TiCu2BaO3Se in #1 by HSE06 hybrid DFT → calculated min. direct gap 3.245 eV
AlB2-type Zn2Sc by SevenNet-0 (machine-learned potential) → formation enthalpy -0.41 eV per atom
AuRb2I in #123 by PET-OMat-S (machine-learned potential) → formation enthalpy -0.92 eV per atom
tetragonal PtS, +1.5% shear strain between [110] and [001] by r2SCAN meta-GGA → lowest ω_opt(Γ) (< 0 if imaginary) 108.0 cm⁻¹